First-principles data

Sr2ScMnO5F (space group Pmmm, no. 47) | PBEsol (remark: not the ground state; doubtful) | density of states within about 0.2 eV of the Fermi level: 0.119 states/eV per atom | spin polarisation near the Fermi level: 94.14 %
ordered Sc0.5Al0.5N (space group R-3m, no. 166), +2% biaxial strain in the (0001) plane | LDA | volume: 10 Å³ per atom
TiNb3O8 (space group Immm) | r2SCAN | volume: 11 Å³ per atom
La3Sc3Zn2C2 (space group P-4m2, no. 115) | PBEsol | volume: 21 Å³ per atom
CaHgOS (space group P6_3mc, no. 186), +1.6% biaxial strain in the (0001) plane, other dimensions held | PBEsol | energy relative to the unstrained cell: 4.756 meV/atom | mean in-plane stress, positive in tension: 2.370 GPa
Ga2AlP2As (space group P3m1), -1% uniaxial strain along [1-100] | PBEsol | volume: 21 Å³ per atom
YLuAl2O6 (space group I-42m) | r2SCAN | electron effective mass: 0.72 electron masses
MgIn2SiO6 (space group I4/m, no. 87) | LDA | electron effective mass: 0.24 electron masses
ordered Sn0.25Ge0.25Si0.5O2 (space group Pm, no. 6), +1.5% biaxial strain in the (001) plane, other dimensions held | r2SCAN+D3(BJ)-ATM | hole mass (harmonic mean over directions): 1.399 m_e | energy relative to the unstrained cell: 7.930 meV/atom | mean in-plane stress, positive in tension: 8.998 GPa
cubic perovskite CsMgF3, +3% uniaxial strain along [111] | HSEsol | calculated smallest direct gap: 8.752 eV
NbSiC2 (space group P3m1, no. 156), P3m1 order with 25% unlike pairs | PBE | calculated band gap: 0.0 eV
InP (space group P4/mmm) | PBEsol (remark: doubtful) | density of states within about 0.2 eV of the Fermi level: 0.496 states/eV per atom | mean Fermi velocity: 10.65 10⁵ m/s
ordered NiSi0.25Ge0.75 (space group Pm, no. 6), +3% biaxial strain in the (100) plane | PBE | volume: 14 Å³ per atom
Mg2AuIn (space group Pmm2) | PBE | volume: 21 Å³ per atom
CoNiSe2 (space group P-3m1) | r2SCAN | density of states within about 0.2 eV of the Fermi level: 0.783 states/eV per atom | mean Fermi velocity: 3.408 10⁵ m/s
ordered Na0.25Li0.75Ta0.5Nb0.5O3 (space group Cm, no. 8), +3% biaxial strain in the (001) plane, other dimensions held | CHGNet 0.3.0+D3(BJ) (machine-learned potential) | energy relative to the unstrained cell: 11.43 meV/atom | mean in-plane stress, positive in tension: 3.731 GPa